Simulation summary

crystal & symmetry & system & functional & result \\
\hline
FeAl6 & Cmcm & Ni substituting for Fe, 1 in 4 & r2SCAN+rVV10 & substitution energy -0.08 eV \\
Pd5Cu4 & I4/mmm & - & HSE03 & density of states within about 0.2 eV of the Fermi level 0.397 states/eV per atom \\